[DFT-PBEsol] FeCo2Ir2ZnGa2 in Fmm2, No. 42: formation energy = -0.25 eV per atom
[DFT-PBEsol] chalcopyrite BeSiN2 in I-42d: formation energy = -1.30 eV per atom
[PET-OMAD-S (machine-learned potential)] Ir2NiCu2Al5 in Cm, No. 8, (010) biaxial strain, ε_∥ = +3%, ε_⊥ = 0: energy relative to the unstrained cell = 22.18 meV/atom, mean in-plane stress, positive in tension = 7.722 GPa
[DFT-PBEsol] ScHfP2 in P4/mmm, No. 123: calculated band gap = 0.00 eV
[PET-OMAD-S (machine-learned potential)] CsRbBrI in P4/mmm, No. 123, -3% uniaxial deformation along [100] (remark: without LO-TO splitting): highest zone-center phonon frequency = 86 cm⁻¹
[PET-MAD-S 1.6 (machine-learned potential)] Cs4Se2TeS3 in Cc, No. 9, P1 ordering, 62% unlike pairs: elastic Debye temperature = 126.5 K
[MACE-MPA-0 (machine-learned potential)] NbIr2Fe in Cmcm, No. 63: bulk modulus = 262 GPa
[DFT-HSE06] MgCoMn2B in P4/mmm, No. 123: formation energy = 0.03 eV per atom